Computed values

Crystal  Theory  Remark  Reaction threshold energy from thermochemistry at 0 K [eV]
process GaH(PH3)(g) + e⁻ → Ga(PH3)(g) + H⁺(g) + 2e⁻  ωB97M-V//ωB97X-D3(BJ)  not checked against measurements  16.29